{"compound": "tetragonal Bi2O2Se (103) on top of monoclinic Ba2ZnO3 (001)", "method": "r2SCAN+rVV10 with HSE06 band edges", "valence band offset ΔEv (positive if lower in Ba2ZnO3) [eV]": 1.28}
{"compound": "cubic SrO (100) on top of tetragonal SnO (001)", "method": "r2SCAN+rVV10 with HSE06 band edges", "valence band offset ΔEv (positive if lower in SnO) [eV]": -0.89, "conduction band offset ΔEc (positive if lower in SnO) [eV]": 3.64}
{"compound": "cubic Cu3VS4 (110) on top of orthorhombic Si2N2O (110)", "method": "r2SCAN+rVV10 with HSE06 band edges", "valence band offset ΔEv (positive if lower in Si2N2O) [eV]": 1.23, "conduction band offset ΔEc (positive if lower in Si2N2O) [eV]": -3.42}
{"compound": "tetragonal BaHI (001) on top of tetragonal LaOF (001)", "method": "r2SCAN+rVV10 with HSE06 band edges", "valence band offset ΔEv (positive if lower in LaOF) [eV]": 1.57, "conduction band offset ΔEc (positive if lower in LaOF) [eV]": -1.33}
{"compound": "orthorhombic SrH2 (011) on top of zinc-blende ZnTe (110)", "method": "r2SCAN+rVV10 with HSE06 band edges", "valence band offset ΔEv (positive if lower in ZnTe) [eV]": -1.24, "conduction band offset ΔEc (positive if lower in ZnTe) [eV]": 0.93}
{"compound": "cubic Cs2PtCl6 (100) on top of tetragonal Ca2ZnN2 (001)", "method": "r2SCAN+rVV10 with HSE06 band edges", "valence band offset ΔEv (positive if lower in Ca2ZnN2) [eV]": -2.12, "conduction band offset ΔEc (positive if lower in Ca2ZnN2) [eV]": -0.57}
{"compound": "P42/nmc HfO2(100) on R-3m SrZrN2(10-14)", "method": "r2SCAN+rVV10 with HSE06 band edges", "valence band offset ΔEv (positive if lower in SrZrN2) [eV]": -2.22, "conduction band offset ΔEc (positive if lower in SrZrN2) [eV]": 2.93}
{"compound": "tetragonal BaSrTi2O6 (100) [perovskite (110)] on top of cubic ScPdSb (110)", "method": "r2SCAN+rVV10 with HSE06 band edges", "valence band offset ΔEv (positive if lower in ScPdSb) [eV]": -3.38, "conduction band offset ΔEc (positive if lower in ScPdSb) [eV]": -0.48}
{"compound": "rock-salt MgO (100) on top of orthorhombic BaZnOS (010)", "method": "r2SCAN+rVV10 with HSE06 band edges", "valence band offset ΔEv (positive if lower in BaZnOS) [eV]": -0.29, "conduction band offset ΔEc (positive if lower in BaZnOS) [eV]": 3.02}
{"compound": "trigonal CaCd2Sb2 (0001) on top of InSe (0001) [P63/mmc]", "method": "r2SCAN+rVV10 with HSE06 band edges", "valence band offset ΔEv (positive if lower in InSe) [eV]": 1.61, "conduction band offset ΔEc (positive if lower in InSe) [eV]": 1.07}
{"compound": "hexagonal BaAgP (10-12) on top of cubic ScNiSb (110)", "method": "r2SCAN+rVV10 with HSE06 band edges", "valence band offset ΔEv (positive if lower in ScNiSb) [eV]": -0.41, "conduction band offset ΔEc (positive if lower in ScNiSb) [eV]": -0.04}
{"compound": "tetragonal AlInP2 (112) [zincblende (110)] on top of MoSi2-type OsAl2 (001)", "method": "r2SCAN+rVV10 with HSE06 band edges", "valence band offset ΔEv (positive if lower in OsAl2) [eV]": -0.30, "conduction band offset ΔEc (positive if lower in OsAl2) [eV]": 0.85}
{"compound": "tetragonal InGaP2 (001) [zincblende (100)] on top of cubic GaP (100), lattice match 2", "method": "r2SCAN+rVV10 with dielectric-dependent hybrid r2SCAN band edges", "remark": "not checked against measurements", "valence band offset ΔEv (positive if lower in GaP) [eV]": 0.11, "conduction band offset ΔEc (positive if lower in GaP) [eV]": -0.29}
{"compound": "ferroelectric orthorhombic ZrO2 (110) on top of cubic CdS (110)", "method": "r2SCAN+rVV10 with HSE06 band edges", "valence band offset ΔEv (positive if lower in CdS) [eV]": -1.30, "conduction band offset ΔEc (positive if lower in CdS) [eV]": 2.10}
{"compound": "tetragonal AlInAs2 (112) [zincblende (110)] on top of tetragonal CuInSe2 (110), lattice match 2", "method": "r2SCAN+rVV10", "remark": "not checked against measurements", "valence band offset ΔEv (positive if lower in CuInSe2) [eV]": -0.24, "conduction band offset ΔEc (positive if lower in CuInSe2) [eV]": 0.88}
{"compound": "SiO2 (001) [I-42d] on top of cubic RuSi (100)", "method": "r2SCAN+rVV10 with HSE06 band edges", "valence band offset ΔEv (positive if lower in RuSi) [eV]": -3.37, "conduction band offset ΔEc (positive if lower in RuSi) [eV]": 3.76}